Task: estimate the PBE result for Sr$_{2}$ZrPbS$_{6}$ (strontium zirconium lead sulfide) [No. 164] (at 4.5 GPa).
Answer: theoretical band gap 0.00 eV

Q: What does PBE give for CsScBr$_{2}$Cl [No. 123] (+2.25% biaxial strain in the (110) plane, other dimensions held)?
A: The theoretical band gap is 0.00 eV.